DFT results

Within r²SCAN, Cr2MnRu (space group P4mm) is found to have a net magnetization of 0.77 μB/atom. ScPd12Bi3 (space group P4/mmm) was studied in r²SCAN, where its shortest Pd–Pd distance equals 2.80 angstrom, its shortest Sc–Pd bond length equals 2.80 angstrom and its shortest Pd–Bi bond length equals 2.88 angstrom. Within r²SCAN, Mn2Ni4Zn2C (space group I4/mmm) is found to have a C 2p PDOS per atom integrated over occupied states of 3.6 and a normalized first moment of the occupied C 2p projected density of states about EF of -5.26 eV. Within r²SCAN, BaMg3TiN4 (space group Cm) is found to have a stiffness coefficient c46 of -3.7 GPa.